First-principles data

Calculations on Ir on V's site in VN (P-6m2) (rich limits set by the pure elements or spontaneous vacancies, ignoring other compounds) with r2SCAN (remark: not checked against measurements) yield an Ir impurity formation energy in the V-rich limit, referenced to bulk Ir of 5.35 eV and an Ir impurity formation energy in the N-rich limit, referenced to bulk Ir of 2.64 eV.